Formula; Symmetry; System; Theory; Remark; Result
hexagonal TiSiC2; P6_3mc; +1.6% (11-20) biaxial strain, out-of-plane dimension fixed; SCAN; -; "reciprocal of the direction-averaged inverse hole effective mass 1.495 m_e; E(ε) − E(0) 8.387 meV per atom; average in-plane stress (tensile positive) 7.011 GPa"
SnSi2O6; C222; -; GLLB-SC; doubtful; reciprocal of the direction-averaged inverse hole effective mass 2.186 m_e